First-principles data

Compound; Space group; System; Functional; Remark; Result
GaInO4Zn; P2/m, #10; Os at the Ga position (Os(Ga)), cation-ordered structure, total magnetic moment 1 μB for q = +2 and 0 μB for q = +1; DD-r2SCAN; "the spin is unsure; such values missed their lab check"; "relaxation energy in charge state +2, from the equilibrium geometry of charge state +1 0.97 eV; Huang–Rhys S of the final charge state +2 after a vertical transition at the geometry of charge state +1 22; effective phonon energy at charge +2, +2/+1 configuration coordinate 39 meV; relaxation energy in charge state +1, from the equilibrium geometry of charge state +2 0.98 eV; Huang–Rhys S of the final charge state +1 after a vertical transition at the geometry of charge state +2 23; effective phonon energy at charge +1, +2/+1 configuration coordinate 38 meV"
α-cristobalite SiO2(101) surface with 4.9 single silanols/nm²; -; etch step (*CH2)SiF2(CH3) + H2O(g) → *CH3 + SiF2(CH3)(OH)(g) (H2O breaking the last Si-C back bond), 1.63 nm² surface cell; r2SCAN+rVV10; -; "vacuum-aligned highest occupied level of the product slab, free of gaseous products -7.96 eV; E_LUMO of the reacted slab (E_vac = 0, any gas product removed) -1.38 eV; Δμ⊥ per cell (outward positive, post-step minus pre-step surface, any gas product gone) 0.20 e Å"